{"compound": "beta-SbO2", "space_group": "C2/c", "system": "interstitial H", "method": "r2SCAN+rVV10, against HSE06's band edges", "defect's donor level, below the conduction-band bottom [eV]": 0.48, "defect's deepest level, from the nearer band edge [eV]": 0.48, "formation energy of interstitial H⁺ at the valence-band top [eV]": -1.47}